## TaC in Fm-3m, B trapped at a vacancy of Ta, B next to 3 C
r2SCAN results
shortest boron-carbon distance: 1.63 Å
distance from B to the nearest ideal Ta lattice site (vacant): 1.06 Å

## gaseous BMe2(iPr)⁺, doublet, cation of: isopropyldimethylborane
ωB97X-D3(BJ) results
shortest central atom–ligand distance d(B–C): 1.527 Å
maximum B–C distance (central atom to ligand): 1.892 Å
smallest C–B–C bond angle: 108 degrees
maximum C–B–C valence angle: 138 degrees

## gaseous BMe3(PH3)⁻, doublet, in loosely held pieces, anion of: trimethyl(phosphine)boron
ωB97X-D3(BJ) results
remark: the ion is at best metastable
shortest d(B–C): 1.634 Å
interatomic distance d(B-P): 3.257 Å